When Au6CaZn (space group P4/mmm, no. 123) is calculated with r²SCAN, the ħω_p is 5.22 eV, the RMS Fermi velocity is 8.09 ×10⁵ m/s, the ρλ is 16.2 ×10⁻¹⁶ Ω m², the smallest principal plasma frequency is 5.21 eV, the plasma frequency along the direction where it is highest is 5.25 eV and the ρλ along the most favorable axis is 13.1 ×10⁻¹⁶ Ω m².
We ran r²SCAN on Sr10Cu5WMo4O30 (space group C2/m) and found that its E_f is -2.42 eV/atom.
We ran r²SCAN on IrPdTi2 (space group P4/mmm, no. 123) and found that its electric field gradient Vzz at Ti is 0.16 ×10²¹ V/m², its EFG asymmetry (Ti) is 0.00, its abs(CQ) for Ti is 0.939 MHz, its highest Ti NQR frequency is 0.201 MHz, its electric field gradient Vzz at Pd is 1.67 ×10²¹ V/m² and its EFG asymmetry (Pd) is 0.00.
We ran r²SCAN on Ba3Ge5 (space group Cmcm, no. 63) and found that its calculated energy band gap is 0.00 eV.
We ran HSE06 on GdLuO8P2 (space group I-4m2, no. 119) and found that its calculated energy band gap is 7.87 eV.
When HfPt2Sc (space group Cmcm, no. 63) is calculated with r²SCAN, the abs(CQ) for Hf is 344 MHz and the highest Hf NQR frequency is 72.9 MHz.
We ran r²SCAN on AuSn3Sr2Zn4 (space group P-4m2, no. 115) and found that its L* is 79, its a* (CIELAB colour) is -1, its b* value is -1 and its chroma C* is 2.
We ran r²SCAN on GaTa2V3 (space group R-3m, no. 166) and found that its absorptive part of the interband relative permittivity at 3 eV is 18 and its absorptive part of the interband relative permittivity at 5 eV is 12.
We ran r²SCAN on AlMgS4Y (space group Imma, no. 74) and found that its per-atom electron population of the occupied Y(4d) states is 1.8, its per-atom electron population of the occupied Al(3p) states is 1.5, its per-atom electron population of the occupied S(3p) states is 5.0 and its centre of gravity of the occupied S 3p states with respect to the top of the valence band is -1.91 eV.
When InY (space group P4/mmm, no. 123) is calculated with r²SCAN, the d ln μ/d ln V of the magnetic moment μ is -0.12 and the inverse volume compressibility is 60.3 GPa.
We ran r2SCAN+rVV10 on CaCs2MgSb2 (space group P-4m2, no. 115) and found that its atomic volume is 39.0 Å^3/atom.
When B5H2KO9 (space group P21/c, no. 14) is calculated with r²SCAN, the energy separation between the two highest valence bands is 0.00 eV.
When Al16Hf6Os7 (space group Fm-3m, no. 225) is calculated with r²SCAN, the partial DOS of Hf 5d states at EF per eV and Hf atom is 1.10, the partial DOS of Os 5d states at EF per eV and Os atom is 0.61 and the partial DOS of Al 3p states at EF per eV and Al atom is 0.21.
We ran r2SCAN+rVV10 on C6H4N2O5 (space group P212121, no. 19) and found that its per-atom electron population of the occupied N(2p) states is 2.2 and its centre of gravity of the occupied N 2p states with respect to the top of the valence band is -7.29 eV.
We ran HSE06 on Tb2CrN4 (space group P21/m) (remark: 4f levels left out) and found that its calculated smallest direct band-gap energy Eg,dir is 2.30 eV.
When YNiIr2B2 (space group Cmmm) is calculated with r²SCAN, the 11 component of the elastic stiffness tensor in Voigt notation is 487 GPa, the 12 component of the elastic stiffness tensor in Voigt notation is 118 GPa, the 13 component of the elastic stiffness tensor in Voigt notation is 166 GPa, the 22 component of the elastic stiffness tensor in Voigt notation is 409 GPa, the 23 component of the elastic stiffness tensor in Voigt notation is 161 GPa and the 33 component of the elastic stiffness tensor in Voigt notation is 360 GPa.